{"formula": "Mn2SeTe", "sg": "P-6m2", "xc": "PET-OMat-S (machine-learned potential)", "GH [GPa]": 20.90, "Young's modulus E in the Hill approximation [GPa]": 51.12, "elastic tensor component C11 [GPa]": 57.70, "elastic tensor component C12 [GPa]": 15.98, "elastic tensor component C13 [GPa]": 17.69, "elastic tensor component C33 [GPa]": 59.03}
{"formula": "GaIn2LuO6", "sg": "R3", "xc": "DFT-PBE", "GH [GPa]": 60.95, "Young's modulus E in the Hill approximation [GPa]": 161.4, "elastic tensor component C11 [GPa]": 266.4, "elastic tensor component C12 [GPa]": 138.8, "elastic tensor component C13 [GPa]": 95.57, "elastic tensor component C33 [GPa]": 207.1}
{"formula": "TaPO", "sg": "P2_1/c", "xc": "MACE-MPA-0 (machine-learned potential)", "remark": "doubtful: it relaxed to a cell whose proportions differ from the given one's by over 8%", "GH [GPa]": 37.70, "Young's modulus E in the Hill approximation [GPa]": 102.0, "Poisson's ratio (Hill)": 0.352, "vL (polycrystal) [km/s]": 4.342, "polycrystalline transverse sound velocity [km/s]": 2.074, "θD^el [K]": 285.5}
{"formula": "VO2", "sg": "P2_1/c", "xc": "PET-OMat-S (machine-learned potential)", "GH [GPa]": 97.66, "Young's modulus E in the Hill approximation [GPa]": 254.4, "Poisson's ratio (Hill)": 0.302, "vL (polycrystal) [km/s]": 8.530, "polycrystalline transverse sound velocity [km/s]": 4.540, "θD^el [K]": 708.4, "lab value": "Debye temperature 700 K (calorimetric, from heat capacity at 50-100 K, vacuum adiabatic calorimetry)"}